In the lab, Au (Fm-3m) shows a shear modulus of 28 GPa (hard), a Young's modulus of 80 GPa, a C11 of 192.44 GPa (single crystal, 296.5 K) and a C12 of 163.1 GPa (fcc, 298 K). Calculations on Au with optB88-vdW yield a density of states within about 0.2 eV of the Fermi energy of 0.285 states/eV per atom, an average band velocity magnitude at EF of 13.71 10⁵ m/s, a polycrystalline shear modulus in the Voigt-Reuss-Hill approximation of 23.86 GPa, an E_VRH of 67.89 GPa, an elastic constant C11 of 161.9 GPa and an elastic constant C12 of 139.4 GPa.